[rev-vdW-DF2] benzaldehyde adsorbed on bare W(110), associative (non-dissociative) adsorption at 0.88 nm⁻² (remark: the same calculation in r2SCAN+rVV10 missed its lab check): adsorption energy (negative if bound) = -4.27 eV